Compound & Symmetry & Case & Functional & Result \\
\hline
tetragonal AlZn$_2$LiO$_4$ & I$\bar{4}$2m, tetragonal & neutral antisite Li on the Al sublattice (LiAl), 40 atoms/cell & HSE06 hybrid DFT & calculated widest DOS gap near the Fermi level E$_F$ 3.381 eV; calculated energy gap between occupied and unoccupied states 0.000 eV; net magnetic moment of the simulation cell (spin only) 2 μB; maximum atom-resolved spin moment 0.348 μB \\
cubic Co$_3$MnSe$_4$ & P$\bar{4}$3m, cubic & neutral antisite Se on the Co sublattice (SeCo), 32-atom simulation cell, with respect to the elemental phases & DFT (PBEsol) & defect formation energy 1.51 eV \\
ZnMg$_2$O$_3$ & - & (001)-oriented film, approx. thickness: 13 Å, orientation: {100} (parent cubic basis), substitution: Cu for outermost Zn & HSE12s & calculated E$_g$ 0.00 eV \\
hexagonal AuYSi (10$\bar{1}$0) surface & P$\bar{6}$2m, hexagonal & film thickness 18.0 Å & TM & density of states N(E) averaged over approximately E$_F$ ± 0.2 eV 0.287 states/eV per atom \\